Computed values

| Crystal | Space group | System | Method | Remark | Result |
|---|---|---|---|---|---|
| Cs2Hg2Br2I3Cl | Pm | -1.6% uniaxial strain along [001] | HSE06 | doubtful: it relaxed to a cell whose proportions differ from the given one's by over 8% | calculated E_g^dir 3.432 eV; hole effective mass (harmonic mean over directions) 1.864 m₀; total energy per atom referenced to zero strain 0.173 meV atom⁻¹; axial stress under uniaxial loading (tensile positive) -0.052 GPa |
| Sb2Se2Te | R-3m, rhombohedral | uniaxial ε_[11-20] = +2%, ε_⊥ = 0 | DD-RSH-CAM+SOC | - | calculated E_g^dir 0.567 eV |
| Pb6SSeTe4 | Cm, monoclinic | ε_biax = -3% in the (100) plane | PBEsol | - | calculated E_g^dir 0.253 eV |
| ordered MoTe1.25S0.75 | Cm, monoclinic | - | r2SCAN | - | calculated E_g^dir 1.087 eV |
| C16H4I4P4 | P-1, triclinic | pressure: 1.5 GPa | r2SCAN | - | calculated E_g^dir 1.345 eV |
| Ca3ZnTaNbO9 | P3m1 | - | LDA | - | calculated E_g^dir 3.285 eV |
| S | P2_1/c, monoclinic | pressure: 8 GPa | HSE06+D3(BJ) | - | calculated E_g^dir 2.931 eV |
| SrTiIrAl | F-43m, cubic | - | vdW-DF-cx | - | calculated E_g^dir 0.666 eV |
| InGaCdO4 | R3m | - | HSE03 | - | calculated E_g^dir 1.988 eV |
| Cs6TeSO8F2 | F-43m | +1.5% biaxial strain in the (111) plane | HSE06 | - | calculated E_g^dir 4.116 eV; total energy per atom referenced to zero strain 1.082 meV atom⁻¹; avg. in-plane stress (+ = tension) 0.575 GPa |
| Li2MgSnS4 | I-4 | on the lattice of Li2MgGeS4 | HSE06 | - | calculated E_g^dir 3.781 eV |
| C10H16N2S2 | P-1, triclinic | pressure: 1 GPa | rVV10 | - | calculated E_g^dir 2.500 eV |